Simulation summary

- ZrNiRhPd in Pmmm, no. 47: r2SCAN meta-GGA ε′(633 nm) 26, imaginary relative permittivity (2nk) at 633 nm 31
- ordered AgGa₁.₅Al₀.₅ in C2/m, no. 12: r2SCAN meta-GGA ε′(633 nm) -23, imaginary relative permittivity (2nk) at 633 nm 32
- Ag₄Au₃Zn in Immm, no. 71: r2SCAN meta-GGA ε′(633 nm) -17, imaginary relative permittivity (2nk) at 633 nm 2.8
- Pd₈In₂Se in Immm, no. 71: r2SCAN meta-GGA ε′(633 nm) -6.7, imaginary relative permittivity (2nk) at 633 nm 20
- Ca₂AuIn₇ in P4̄m2, no. 115: r2SCAN meta-GGA ε′(633 nm) -4.9, imaginary relative permittivity (2nk) at 633 nm 31
- CoNiCuAl in F4̄3m, no. 216: r2SCAN meta-GGA ε′(633 nm) -11, imaginary relative permittivity (2nk) at 633 nm 16
- La₂RhAg₂ in C2/m, no. 12: r2SCAN meta-GGA ε′(633 nm) -0.51, imaginary relative permittivity (2nk) at 633 nm 15
- Sr₂Ag₃Zn₄Al in P4̄m2, no. 115: r2SCAN meta-GGA ε′(633 nm) -18, imaginary relative permittivity (2nk) at 633 nm 14
- La₅Pd₅Ag₂ in C2/m, no. 12: r2SCAN meta-GGA ε′(633 nm) -0.90, imaginary relative permittivity (2nk) at 633 nm 14
- Cs7O in P-6m2: r2SCAN meta-GGA ε′(633 nm) -0.38, imaginary relative permittivity (2nk) at 633 nm 0.57
- Y₃Ge₂Se in Immm, no. 71: r2SCAN meta-GGA ε′(633 nm) 2.0, imaginary relative permittivity (2nk) at 633 nm 8.5
- NaBa₂OsO₆ in Fm3̄m, no. 225: r2SCAN meta-GGA ε′(633 nm) 7.0, imaginary relative permittivity (2nk) at 633 nm 0.31